DFT results

We ran DFT (LDA) on Ba4 Ga6 Pb1 Pt4 Sn1 [P1, no. 1] (remark: doubtful: it includes the strain energy of another functional's geometry) and found that its energy of mixing from Ba2Pt2Ga3Sn and Ba2Pt2Ga3Pb in the Cm structure is 0.023 meV/atom.